According to PBEsol on HSE06 geometries, a Sc dopant on a Si site next to an As dopant on a Si site in 4H-silicon carbide (4H polytype, charge +1, spin 1/2, on the hexagonal site of Si and the quasi-cubic site of Si, about Cs symmetry, nucleus: Si with 4 C at 1.87 to 1.89 Å, 4.5 Å from the atom with the most spin, mean of 2 alike) (remark: the isotropic part lacks core polarization) has a ²⁹Si a_iso of -3.16 MHz and a b(²⁹Si) (A∥ = a + 2b) of -2.12 MHz.